Calculated properties

* monoclinic HfO<sub>2</sub> (P2<sub>1</sub>/c), Sr-N pair (Sr<sub>Hf</sub>–N<sub>O</sub>), charge +2, spin 1/2, on the O site with 3 Hf at a mean 2.08 Å, about C1 symmetry, nucleus: Hf with 7 O at 2.05 to 2.25 Å and 1 N at 2.91 Å, 2.91 Å from the atom with the most spin: PBEsol on HSE06 geometries atomic spin population (Voronoi partitioning) 0.009 electrons